DFT results

Q: What does DFT-r2SCAN give for an In atom (bonded to 5 O; 1.96 Å from the defect) at an O vacancy (charge +2; the missing O was bonded to 3 In and 1 Zn; nearest metals In at 2.0 Å, Zn at 2.3 Å, In at 2.4 Å, In at 2.7 Å and In at 3.5 Å) in amorphous In-Zn oxide (In:Zn = 1:3) (remark: such values missed their lab check, which had only other elements; a learned potential made the glass; includes a lasting rearrangement of the glass)?
A: The quadrupole coupling C_Q of ¹¹⁵In is 261 MHz and the field-gradient asymmetry η is 0.28.

Q: What does PBE0-D3(BJ)//ωB97X-D3(BJ) give for the gas-phase dissociative ionization e⁻ + SeMe(OtBu) → SeMe⁺ + OtBu + 2 e⁻ (remark: not checked against measurements)?
A: The thermochemical threshold energy at 0 K is 10.99 eV.